First-principles data

## aluminum nitride (AlN), B_{Al}-S_{N}, charge 0, spin 1/2, about Cs symmetry, nucleus: Al with 4 N at 1.88 to 1.92 Å, 2.49 Å from the atom with the most spin, mean of 2 alike
DD-PBE0 on HSE06 geometries results
remark: this charge is never the stable one; the isotropic part lacks core polarization
²⁷Al Fermi contact coupling A_iso: -9.51 MHz
axial part b of the aluminum-27 hyperfine interaction (A∥ = A_iso + 2b): 5.45 MHz

## α-alumina, N_{O}-Zr_{Al}, charge -1, spin 1/2, about C1 symmetry, nucleus: Al with 6 O at 1.81 to 1.99 Å, 3.58 Å from the atom with the most spin
DD-PBE0 on HSE06 geometries results
remark: the isotropic part lacks core polarization
²⁷Al Fermi contact coupling A_iso: 13.9 MHz
axial part b of the aluminum-27 hyperfine interaction (A∥ = A_iso + 2b): 0.76 MHz